Computed values

A P dopant on an O site in orthorhombic MgO2Zn (Pmc2_1) (an ordered alloy, on the 2a site with 2 Mg + 2 Zn neighbours at a mean 1.98 Å) was studied in HSE06, where its distance from the P atom to its nearest neighbour, O (charge +7) equals 1.53 Å, its displacement of the P atom from the lattice site (charge +7) equals 1.73 Å, its distance from the P atom to its nearest neighbour, O (charge +5) equals 1.61 Å, its displacement of the P atom from the lattice site (charge +5) equals 1.60 Å, its distance from the P atom to its nearest neighbour, O (charge +3) equals 1.66 Å and its displacement of the P atom from the lattice site (charge +3) equals 1.50 Å.